Simulation summary

formula	space group	functional	net moment [μB/atom]
Eu3MoO6	R-3	r²SCAN	2.10
AgCuBr4	C2/c	r²SCAN+U+rVV10	0.00
Sr6La4Zn3Ru2O20	P1	r²SCAN	0.00
Ba3PdI2	Immm	r²SCAN+rVV10	0.00
CeMgTl	P-62m	r²SCAN	0.00
RbUV2O8	P-3m1	r²SCAN+U	0.08
ScNbGe	I4/mmm	r²SCAN	0.00
CsPuVCl6	P312	r²SCAN+U	0.00
CaAgNiF6	C2/c	r²SCAN+U	0.11
MnAu4Bi	P4/mmm	r²SCAN	0.73
MgInVO4	C2/m	r²SCAN+U	0.00
Ni7Cu4Zn	P-1	r²SCAN	0.26
UHI2	R3m	r²SCAN+rVV10	0.00
LiTlTcCl6	P-31c	r²SCAN+rVV10	0.00
CePtGa3	I4mm	r²SCAN	0.00
NaFeNbSe3	P21/m	r²SCAN	0.00
CeNiH4	P21/m	r²SCAN	0.17
Gd2H2IBr3	P3m1	r²SCAN+rVV10	0.00
V6Mn5Ir	Immm	r²SCAN	0.10
PuPdPH	P-6m2	r²SCAN	0.03
CaCuGe2O6	C2/c	r²SCAN+U	0.10
Ba2TiVO6	I4/mmm	r²SCAN+U	0.00
Rb2CoPt2Se4	C2/m	r²SCAN+rVV10	0.00
La3Mg11	Immm	r²SCAN	0.11